First-principles data

| Formula | System | Functional | Result |
|---|---|---|---|
| gaseous CuOI | - | ωB97M-V//ωB97X-D3(BJ) | ground-state spin multiplicity 3 |
| gaseous RhCp(NCMe) | name: (acetonitrile)(cyclopentadienyl)rhodium | ωB97M-V//ωB97X-D3(BJ) | spin multiplicity of the ground state 1 |
| gaseous MoO((CH3)3CNH)Cl2 | - | ωB97M-V//ωB97X-D3(BJ) | ground-state spin multiplicity 2 |
| gaseous Ru(OH)Cl3 | - | ωB97M-V//ωB97X-D3(BJ) | ground-state spin multiplicity 1 |